Simulation summary

Al-substituting Mo at the [001] symmetric tilt Σ5 (310) grain boundary in CsCl-type RuAl, segregation site: most open Al, boundary area per solute atom = 0.84 nm² | r²SCAN (remark: not checked against measurements) | segregation energy from a substitutional site in bulk RuAl (negative if bound): 0.65 eV
low-density non-crystalline InGaZnO4 (mass density 5.24 g/cm³), Zn atom (bonded to 4 O; 3.61 Å from the defect) at an O vacancy holding two H (charge +2; as one H on metal and a hydroxyl; the missing O was bonded to 2 Ga and 1 Zn; nearest metals Ga at 1.8 Å, Zn at 2.0 Å, Ga at 2.7 Å, Zn at 3.1 Å and Zn at 3.6 Å) | LAK on r²SCAN geometries (remark: such values missed their lab check; a learned potential made the glass) | quadrupole coupling C_Q of ⁶⁷Zn: 16.4 MHz
initially bare AlN(10-10) after substitution of 1.1 N per nm², each by 3 Br, lateral cell area of 0.93 nm² | HSE06//r²SCAN+rVV10 | highest occupied level of the slab's upper half (relative to vacuum): -7.12 eV | lowest unoccupied level of the slab's upper half (relative to vacuum): -2.94 eV
clean (100)-oriented TiN surface, surface Ti atom (bonded to 5 N, and to S of the adsorbate; 0.1 Å below the adsorbate-free surface's top heavy atom) beside intact adsorbed EtSH, at a coverage of 0.86/nm² | RPBE ΔSCF on r²SCAN+rVV10 geometries (remark: its lab check passed, but had no case like this) | core-level Ti 2p3/2 binding-energy shift (relative to the substrate's own line): 0.05 eV
NiAl (CsCl prototype) with Al replaced by Ni at the asymmetric Σ27 (1 -4 1)//(-11 -4 5) 35.4° grain boundary, most stable configuration found, antisite areal density 1.92 nm⁻² | LAK + Landauer transport (remark: the same calculation in r2SCAN missed its lab check on pure metals' clean boundaries) | specific resistance: 0.849 fΩ m² | mean electron reflection probability (incident from the (1 -4 1) grain): 45.6 % | mean electron reflection probability (incident from the (-11 -4 5) grain): 47.0 % | Landauer conductance per area: 0.5452 ×10¹⁵ S/m²
bare monoclinic HfO2(-111) substrate, ordered monolayer of the carboxylic acid C5H10O2 (R-COOH → RCOO* + H*, R = butyl, H* on a surface anion) | BEEF-vdW on rev-vdW-DF2 geometries (remark: this kind of calculation missed its lab check) | packing density with the lowest energy per molecule (out of 2.29 and 4.58): 2.29 molecules/nm²
rhombohedral GeTe, Sn substituting for Te, Δμi = 0 for all elements, relative to the elemental phases | HSE06 (remark: not checked against measurements) | formation energy with Fermi level in mid gap: 0.92 eV | most stable charge with Fermi level in mid gap: -2 e | formation energy with Fermi level at valence band top (charge 0): 1.61 eV | formation energy with Fermi level at valence band top (charge -1): 1.63 eV | formation energy with Fermi level at valence band top (charge -2): 1.65 eV
thermal ALD of Ir on Ir(111) from IrCl(CO)3, then AlH3(N(CH3)3), doses: 10 Pa for 2 s then 100 Pa for 10 s, with 5 s purges | a mean-field microkinetic model on r²SCAN+rVV10//rev-vdW-DF2 (worse than guessing on published processes) (remark: this model missed its lab check; the model has no sink for the precursor's carbon, so any that stays limits growth; self-limited growth, with solid C favoured) | net Ir growth per cycle (200 °C): 1.3 atoms/nm²